First-principles data

At the r2SCAN+rVV10 level, Al2Si4O12 (P-1, #2) shows an electron effective mass parallel to the layers of 9.6 m₀, a density of states effective mass for electrons of 6.5 m₀, a N_c at 300 K of 4.2e+20 cm⁻³, an energy separation between the two lowest conduction bands of 1.65 eV, a valence band DOS mass of 34 m₀ and a N_v at 300 K of 5.1e+21 cm⁻³.
According to r²SCAN, NiAl (P213) (remark: metallic, and in good metals electrons carry most of the heat) has a Wiedemann–Franz electronic thermal conductivity at 300 K of 34 W/m·K, a K/G of 1.87, a longitudinal speed of sound of 7.02 km/s, a sound velocity v_T (shear mode) of 3.92 km/s, a mean acoustic wave velocity of 4.37 km/s, a Debye temperature of 568 K and a κ_min of 1.6 W/m·K.
According to r²SCAN, Au3Pd4Fe (P4/mmm, #123) has a logarithmic volume derivative of the magnetic moment of 0.17 and an inverse volume compressibility of 167 GPa.
At the r2SCAN shifted to the HSE06 gap level, SrO2 (C2/c, #15) shows a refractive index at 589 nm nearly normal to the ab plane of 1.68, an index of refraction for b-polarized light (589 nm) of 1.70 and a n (λ = 589 nm, E at 8° to a) of 1.84.
At the HSE06 level, WMoTe2S2 (P-6m2) shows a calculated minimum direct band gap of 0.38 eV, a calculated SOC-corrected band gap of 0.11 eV and a calculated direct band gap with SOC of 0.20 eV.
At the HSE06 level, InMo4Se8 (F-43m) shows a calculated electronic band gap of 1.0 eV.
At the r²SCAN level, UPbLi2O6 (R3, #146) shows an electron effective mass in the ab plane of 2.3 m₀ and an electron effective mass along c of 0.92 m₀.
According to r2SCAN+U, MnBiCa2O6 (P2_1/m, #11) has a V/N of 12 Å3/atom.
At the r²SCAN level, LaTeF (P63/mmc) shows a density of states effective mass for electrons of 0.36 m₀, a N_c at 300 K of 5.5e+18 cm⁻³, an energy separation between the two lowest conduction bands of 1.15 eV, a hole effective mass m_h* of 0.93 m₀, a valence band DOS mass of 1.5 m₀ and a N_v at 300 K of 4.4e+19 cm⁻³.
At the r2SCAN+rVV10 level, C16H24N2NiO10S2 (P-1) shows a Ni magnetic moment of 1.68 μB.
According to r2SCAN+U+rVV10 shifted to the HSE06 gap, MnTlLi2Cl6 (P-1, #2) has a calculated absorption onset relative to the band gap of 0.17 eV, a direct absorption onset at α = 10 μm⁻¹ of 2.23 eV, an absorption coefficient at 589 nm from direct transitions of 4.4 per μm and a limiting efficiency of a 0.5-micrometre-thick solar cell based on the direct absorption spectrum of 26.7 %.
According to r2SCAN+rVV10, Rb2Li2NpTe4 (C2/m) has a max. atomic-sphere spin moment m_s of 3.30 μB.
At the r2SCAN+rVV10 level, Rb5I4Br (I4/mmm) shows an electron effective mass in the ab plane of 0.36 m₀ and an electron effective mass along c of 0.39 m₀.
According to HSE06, Bi2Pt3Sb2 (P2_1/c, #14) has a calculated SOC-corrected band gap of 0.00 eV.
At the r²SCAN level, Ba6Ag2AuO (P21/c) shows an electron occupation of the 2p subshell per oxygen atom of 5.4 and a centroid of the occupied O 2p PDOS (E_F = 0) of -3.71 eV.
According to r²SCAN, Ga2Ti8C3N3 (P-3m1, #164) has a shear modulus μ of 149 GPa, an E of 357 GPa, a Poisson's ratio σ of 0.20, a mass density of 5.40 g/cm3, an inverse volume compressibility of 199 GPa and a universal elastic anisotropy (A_U) of 0.03.